When C6H14Cl4N4 [Pnnm] is calculated with r2SCAN with spin–orbit coupling, the valence-band spin splitting Δv is 0.00 meV, the linear spin-splitting coefficient for holes is 0.00 eV Å, the SOC-induced conduction-band spin splitting is 0.00 meV and the k-linear conduction-band spin-splitting coefficient is 0.00 eV Å.
When RaTcH9 [P63/mmc] is calculated with r2SCAN with spin–orbit coupling, the valence-band spin splitting Δv is 0.00 meV, the linear spin-splitting coefficient for holes is 0.00 eV Å, the SOC-induced conduction-band spin splitting is 0.00 meV and the k-linear conduction-band spin-splitting coefficient is 0.00 eV Å.
When C13H17NO4S [P21] is calculated with r2SCAN with spin–orbit coupling, the valence-band spin splitting Δv is 0.00 meV and the SOC-induced conduction-band spin splitting is 0.00 meV.
We ran r2SCAN with spin–orbit coupling on BiGaO3 [Cm] and found that its valence-band spin splitting Δv is 18 meV, its linear spin-splitting coefficient for holes is 0.35 eV Å, its SOC-induced conduction-band spin splitting is 22 meV and its k-linear conduction-band spin-splitting coefficient is 0.40 eV Å.
We ran r2SCAN with spin–orbit coupling on AsKSSe [Cc] and found that its valence-band spin splitting Δv is 3 meV, its linear spin-splitting coefficient for holes is 0.08 eV Å, its SOC-induced conduction-band spin splitting is 6 meV and its k-linear conduction-band spin-splitting coefficient is 0.11 eV Å.
We ran r2SCAN with spin–orbit coupling on Cl3H [P-1] and found that its valence-band spin splitting Δv is 0.00 meV, its linear spin-splitting coefficient for holes is 0.00 eV Å, its SOC-induced conduction-band spin splitting is 0.00 meV and its k-linear conduction-band spin-splitting coefficient is 0.00 eV Å.
When chalcopyrite cadmium germanium diphosphide is calculated with r2SCAN with spin–orbit coupling, the valence-band spin splitting Δv is 0.00 meV and the SOC-induced conduction-band spin splitting is 0.00 meV.
We ran r2SCAN with spin–orbit coupling on CaF14H2Sb2 [P2_1/c] and found that its valence-band spin splitting Δv is 0.00 meV, its linear spin-splitting coefficient for holes is 0.00 eV Å, its SOC-induced conduction-band spin splitting is 0.00 meV and its k-linear conduction-band spin-splitting coefficient is 0.00 eV Å.
When C6H8CdN10S2 [P2_1/c] is calculated with r2SCAN with spin–orbit coupling, the valence-band spin splitting Δv is 0.00 meV, the linear spin-splitting coefficient for holes is 0.00 eV Å, the SOC-induced conduction-band spin splitting is 0.00 meV and the k-linear conduction-band spin-splitting coefficient is 0.00 eV Å.
When BrCdTeTl [P3m1] is calculated with r2SCAN with spin–orbit coupling, the valence-band spin splitting Δv is 64 meV and the SOC-induced conduction-band spin splitting is 460 meV.
When ClSe2Tl5 [P4/ncc] is calculated with r2SCAN with spin–orbit coupling, the valence-band spin splitting Δv is 0.00 meV, the linear spin-splitting coefficient for holes is 0.00 eV Å, the SOC-induced conduction-band spin splitting is 0.00 meV and the k-linear conduction-band spin-splitting coefficient is 0.00 eV Å.
We ran r2SCAN with spin–orbit coupling on C11H14BrNO3 [P2_1] and found that its valence-band spin splitting Δv is 12 meV and its SOC-induced conduction-band spin splitting is 5 meV.